First-principles data

formula; system; theory; remark; result
SiO2 on (1-100)-oriented SiC (4H polytype); "O atom (bonded to 2 Si at 1.60 to 1.61 Å with an angle of 155°; 5.3 Å from the defect's centre; 6.1 Å into the amorphous SiO2 from the other interface) at an O vacancy (charge +1; spin moment 1 μB; 4.6 Å into the amorphous SiO2 from the interface) in a stack"; PBEsol ΔSCF on HSE06 geometries; "atoms' shifts narrowly missed their lab check; one small model of the interface; the mean of any spin-split line; atoms move off their sites"; ΔBE(O 1s) vs. the interior mean of defect-free amorphous SiO2 0.16 eV
(101) face of alpha-cristobalite SiO2 carrying 4.9 hydroxyls per square nanometre as single silanols; "O atom (in C6H18N3O3Zr; bonded to O and C; accepting an H bond from O) of the adsorbed product of the step O-Zr(NMe2)3* + O3 → O-Zr(NMe2)2(NMeCH2-OOOH)* (earlier: Zr(NMe2)4 binds at O-H and loses NMe2 as HNMe2), surface coverage 0.61 nm⁻²"; r2SCAN ΔSCF on r2SCAN+rVV10 geometries; "not checked against measurements; the product may have lower forms; less sure, as electrons probably drifted into a level that the hole pulls down"; "O 1s binding energy shift relative to O bonded to O in gas-phase O3 -2.95 eV; ΔBE_final-state(O 1s) relative to O bonded to O in O3(g) -2.19 eV"
amorphous InGaZnO4 with an amorphous Al2O3 overlayer; "O atom (bonded to 3 Al at 1.77 to 1.98 Å; 2.1 Å from the defect's centre; 4.7 Å into the amorphous Al2O3 from the interface) at an O vacancy (charge +2; 4.3 Å into the amorphous Al2O3 from the interface) in a stack"; HSE06 ΔSCF; "atoms' shifts narrowly missed their lab check; one small model of the interface; includes a wider rearrangement of the stack"; ΔBE(O 1s) vs. the interior mean of defect-free amorphous Al2O3 0.41 eV